trigonal Cd6S5Se in P3m1, biaxially strained by +1.6% in the (10-10) plane, cell otherwise fixed by GLLB-SC => me* 0.16 m₀